Calculated properties

The neutral point defect Zr$_\text{i}$ in NbZrO$_{4}$ (space group P$\bar{4}$m2, #115) (calculated in a cell of 24 atoms) was studied in PBEsol, where its greatest distance moved by any host atom equals 2.446 Å.
The neutral point defect Ta$_\text{i}$ in TaWMoP$_{3}$ (space group P3m1, #156) (calculated in a cell of 24 atoms) was studied in r2SCAN, where its greatest distance moved by any host atom equals 2.554 Å.
A neutral N interstitial in Ta6CN2 (space group P312) (27-atom cell) was studied in LDA, where its greatest distance moved by any host atom equals 0.091 Å.
A neutral C interstitial in SnSi4C5 (space group R3m) (30-atom cell) was studied in PBE, where its greatest distance moved by any host atom equals 0.741 Å.
Within PBEsol, the neutral point defect H$_\text{i}$ in Sc$_{5}$InN$_{6}$ (space group Cmmm, #65) (calculated in a cell of 24 atoms) is found to have a greatest distance moved by any host atom of 0.142 Å.
A neutral In interstitial in In5AlP4As2 (space group P3m1) (36-atom cell) was studied in r2SCAN, where its greatest distance moved by any host atom equals 0.315 Å.
Within r2SCAN, a neutral C interstitial in Si4C3Ge (space group Amm2) (48-atom cell) is found to have a greatest distance moved by any host atom of 0.910 Å.
Within PBEsol, the neutral point defect N$_\text{i}$ in hexagonal close-packed Al (calculated in a cell of 36 atoms) is found to have a greatest distance moved by any host atom of 0.174 Å.
Within PBEsol, the neutral point defect Cu$_\text{i}$ in ordered Ge$_{0.4}$Si$_{0.6}$ (space group P$\bar{1}$, #2) (calculated in a cell of 30 atoms) is found to have a greatest distance moved by any host atom of 0.066 Å.
Within PBEsol, the neutral point defect Pb$_\text{i}$ in Pb$_{2}$HfTiO$_{6}$ (space group Pmm2, #25) (calculated in a cell of 30 atoms) is found to have a greatest distance moved by any host atom of 1.021 Å.
Within r2SCAN, the neutral point defect O$_\text{i}$ in TaSi$_{2}$ (space group P3$_{2}$12, #153) (calculated in a cell of 27 atoms) is found to have a greatest distance moved by any host atom of 0.201 Å.
Within PBEsol, a neutral H interstitial in SiGe (space group Cm) (32-atom cell) is found to have a greatest distance moved by any host atom of 0.495 Å.
Within r2SCAN, a neutral H interstitial in Sn6Ge5Si (space group P1) (24-atom cell) is found to have a greatest distance moved by any host atom of 0.562 Å.
Within PBEsol, the neutral point defect H$_\text{i}$ in SnS$_{2}$ (space group Fd$\bar{3}$m, #227) (calculated in a cell of 24 atoms) is found to have a greatest distance moved by any host atom of 0.177 Å.
Within LDA, the neutral point defect O$_\text{i}$ in ordered Zr$_{0.5}$Ti$_{0.5}$N (space group R$\bar{3}$m, #166) (calculated in a cell of 32 atoms) is found to have a greatest distance moved by any host atom of 0.242 Å.
Within r2SCAN, a neutral Li interstitial in LiBiO3 (space group R-3) (40-atom cell) (remark: doubtful: a label or description may not fit the structure that was computed) is found to have a greatest distance moved by any host atom of 1.865 Å.